Computed values

| Formula | Space group | Case | Functional | Substitution energy E_sub [eV] |
|---|---|---|---|---|
| Ga₂AlAsSb₂ | Imm2 | Sn atom occupying an Al lattice site (SnAl), 1-in-5 replacement | PET-OMat-S (machine-learned potential) | 0.79 |